## SiH3CH3 adsorbed on Cu(111)
rev-vdW-DF2 results
minimum adsorbate–surface Si–Cu distance: 2.46 Å
minimum adsorbate–surface H–Cu distance: 1.63 Å
d(C–H) in the adsorbate: 1.10 Å
d(C–Si) in the adsorbate: 1.88 Å
maximum Si-H bond length within the adsorbate: 1.65 Å